Computed values

Q: What does r²SCAN on r²SCAN+rVV10 geometries give for a C atom (bonded to H and 2 C; one of 2 alike) of intact adsorbed thiophene on Mo(110) slab with a p(2×1) array of O adatoms in threefold-coordinated hollows (½ monolayer) (areal coverage of 0.89 per square nanometer)?
A: The ground-state partial charge on C from Bader analysis is 0.00 e, the C Bader charge (core-hole state, incl. hole charge) is -1.22 e and the extra electrons in the adsorbate's Bader volumes with the core hole relative to the ground state (overestimate of charge transfer) is 0.58.

Task: estimate the r²SCAN on r²SCAN+rVV10 geometries result for a surface C atom (bonded to 3 H, and to O of the adsorbate; 1.4 Å above the adsorbate-free surface's top heavy atom) beside reacted O3 (turned into CH3O3 (with CH3 from the slab, on Si)) on CH3-functionalized α-cristobalite SiO2(101) with 4.9 Si–CH3 sites/nm² (areal coverage of 0.61 per square nanometer) (remark: other products may be lower).
Answer: ground-state partial charge on C from Bader analysis 0.44 e and C Bader charge (core-hole state, incl. hole charge) -0.60 e

Q: What does r²SCAN on r²SCAN+rVV10 geometries give for a C atom (bonded to 3 H and C) of intact adsorbed Si(nPr)Cl3 on bare Ru(0001) (coverage 0.99 per nm²) (remark: at best metastable, as a reacted form is lower)?
A: The ground-state partial charge on C from Bader analysis is 0.02 e, the C Bader charge (core-hole state, incl. hole charge) is -1.10 e and the extra electrons in the adsorbate's Bader volumes with the core hole relative to the ground state (overestimate of charge transfer) is 0.36.

Q: What does r²SCAN on r²SCAN+rVV10 geometries give for a C atom (in CO2; bonded to 2 O, and to O of the surface) of reacted CO2 (turned into CHO3 (with OH from the slab, on Hf)) on amorphous HfO2 with 6.7 OH per nm² (coverage 0.84 per nm²) (remark: one small patch, and a learned potential made the glass; other products may be lower)?
A: The ground-state partial charge on C from Bader analysis is 2.33 e.

Task: estimate the r²SCAN on r²SCAN+rVV10 geometries result for a C atom (in C6H16NSi; bonded to H, 2 C and N; one of 2 alike) of reacted SiH3(NiPr2) (split into C6H16NSi (on Si) and H (on Si)) on bare Si(100) in the p(2×2) buckled-dimer reconstruction (areal coverage of 0.85 per square nanometer) (remark: other products may be lower).
Answer: ground-state partial charge on C from Bader analysis 0.29 e, C Bader charge (core-hole state, incl. hole charge) -0.77 e, extra electrons in the adsorbate's Bader volumes with the core hole relative to the ground state (overestimate of charge transfer) 0.30 and difference between the highest and lowest initial-state C 1s shifts of like atoms 0.24 eV

Q: What does r²SCAN on r²SCAN+rVV10 geometries give for a C atom (in C10H10Co2O4; bonded to O and Co, and to Ir of the surface) of reacted dicobalt hexacarbonyl tert-butylacetylene (split into C10H10Co2O4 (on Ir), CO (on Ir and O) and CO2 (with O from the slab, with no bond to the surface)) on Ir(111)-(2×2) with 0.25 ML of O in fcc sites (areal coverage of 0.98 per square nanometer) (remark: other products may be lower)?
A: The ground-state partial charge on C from Bader analysis is 0.83 e, the C Bader charge (core-hole state, incl. hole charge) is 0.12 e and the extra electrons in the adsorbate's Bader volumes with the core hole relative to the ground state (overestimate of charge transfer) is 1.07.

Q: What does r²SCAN on r²SCAN+rVV10 geometries give for a C atom (bonded to 2 H, C and Al, and to Al of the surface) of intact adsorbed AlEt3 on clean α-Al2O3(0001) (areal coverage of 0.73 per square nanometer) (remark: at best metastable, as a reacted form is lower)?
A: The ground-state partial charge on C from Bader analysis is -0.80 e, the C Bader charge (core-hole state, incl. hole charge) is -1.41 e and the extra electrons in the adsorbate's Bader volumes with the core hole relative to the ground state (overestimate of charge transfer) is 0.14.

Q: What does r²SCAN on r²SCAN+rVV10 geometries give for a C atom (in C2H5; bonded to 2 H and C, and to 3 W of the surface) of reacted EtI (split into C2H5 (on W) and I (on W)) on clean (110) surface of tungsten (areal coverage of 0.88 per square nanometer) (remark: other products may be lower)?
A: The ground-state partial charge on C from Bader analysis is -0.52 e, the C Bader charge (core-hole state, incl. hole charge) is -1.23 e and the extra electrons in the adsorbate's Bader volumes with the core hole relative to the ground state (overestimate of charge transfer) is 0.70.

Task: estimate the r²SCAN on r²SCAN+rVV10 geometries result for a C atom (in C4CoO4; bonded to O and Co; C-O 1.14 Å, C-Co 1.78 Å; one of 4 alike) of reacted Co2(CO)8 (split into 2 × C4CoO4 (on Co and Si)) on CoSi2(111) without adsorbates, its outer trilayer consisting of one Co plane between two Si planes (areal coverage of 0.91 per square nanometer) (remark: other products may be lower).
Answer: ground-state partial charge on C from Bader analysis 1.05 e, C Bader charge (core-hole state, incl. hole charge) 0.41 e, extra electrons in the adsorbate's Bader volumes with the core hole relative to the ground state (overestimate of charge transfer) 0.93 and difference between the highest and lowest initial-state C 1s shifts of like atoms 0.11 eV

Q: What does r²SCAN on r²SCAN+rVV10 geometries give for a C atom (bonded to H and 2 C, and to Si of the surface) of intact adsorbed thiophene on bare (010) surface of NiSi (space group Pnma, b < a and b < c) (areal coverage of 0.89 per square nanometer) (remark: the thin slab distorts; the surface is metastable, as it has a lower form)?
A: The ground-state partial charge on C from Bader analysis is -0.51 e, the C Bader charge (core-hole state, incl. hole charge) is -1.24 e and the extra electrons in the adsorbate's Bader volumes with the core hole relative to the ground state (overestimate of charge transfer) is 0.65.